{"formula": "a-Hf-Te-O (cation ratio Hf:Te = 30:70)", "xc": "r2SCAN+rVV10", "remark": "a learned potential made the glass", "density ρ [g/cm^3]": 6.238, "E-modulus [GPa]": 55.4, "average cation coordination number": 4.71, "bond length averaged over all bonds [Å]": 2.018, "formation energy relative to the pure elements [eV per atom]": -1.88}
{"formula": "a-Se-Ge-As (23 at.% Ge and 17 at.% As, balance Se)", "xc": "r²SCAN", "remark": "a learned potential made the glass", "static relative permittivity": 9.11}
{"formula": "amorphous Hf75Mg25 oxide", "xc": "r²SCAN", "remark": "a learned potential made the glass", "static relative permittivity": 17.8}
{"formula": "a-ITZO (In:Zn:Sn = 46:37:17)", "xc": "r2SCAN+rVV10", "remark": "a learned potential made the glass", "density ρ [g/cm^3]": 6.448, "E-modulus [GPa]": 108, "average cation coordination number": 5.16, "bond length averaged over all bonds [Å]": 2.090, "formation energy relative to the pure elements [eV per atom]": -1.71}
{"formula": "amorphous indium silicon magnesium oxide (In0.78Si0.16Mg0.06O1.55)", "xc": "r2SCAN+rVV10", "remark": "a learned potential made the glass", "density ρ [g/cm^3]": 5.995, "E-modulus [GPa]": 99.8, "average cation coordination number": 5.32, "bond length averaged over all bonds [Å]": 2.088, "formation energy relative to the pure elements [eV per atom]": -2.06}
{"formula": "a-Se-Sb-Ge (32 at.% Sb and 10 at.% Ge, balance Se)", "xc": "r2SCAN+rVV10", "remark": "a learned potential made the glass", "density ρ [g/cm^3]": 4.995, "E-modulus [GPa]": 19.3, "mean number of nearest neighbours": 2.62, "bond length averaged over all bonds [Å]": 2.586, "formation energy relative to the pure elements [eV per atom]": -0.177}
{"formula": "amorphous Hf91Si9 oxide", "xc": "r2SCAN+rVV10", "remark": "a learned potential made the glass", "density ρ [g/cm^3]": 8.772, "E-modulus [GPa]": 152, "average cation coordination number": 6.12, "bond length averaged over all bonds [Å]": 2.075, "formation energy relative to the pure elements [eV per atom]": -3.66}
{"formula": "a-SiCaMgBON (22.5 at.% Si, 8.4 at.% Ca, 6.7 at.% Mg, 4.2 at.% B, 41.9 at.% O and 16.3 at.% N)", "xc": "r2SCAN with HSE06's shift", "remark": "a learned potential made the glass", "computed band gap energy by the Tauc method [eV]": 5.52, "refractive index at 633 nm": 1.727}